First-principles data

Within DFT-LDA, Cd4S3Te (Cm) (4 GPa) is found to have a V/N of 24.9 Å³/atom.
Within DFT (PBEsol), GaAlNSb (P3m1) is found to have a V/N of 18.6 Å³/atom.